Q: What does r2SCAN give for an interstitial O2 molecule in amorphous InGaZnO4 of low density (5.53 g/cm³) (at a site beside a void where it rests at charge 0 as a triplet O2 molecule, with O bonded to no metal, and O bonded to Zn at 2.38 Å, Fermi level at the conduction band minimum, against O2 gas) (remark: a learned potential made the glass; not checked against measurements, and a related check on crystals missed; without dispersion; one site in one model)?
A: The ΔEf (charge 0) is 0.55 eV and the ΔEf (charge -2) is 0.24 eV.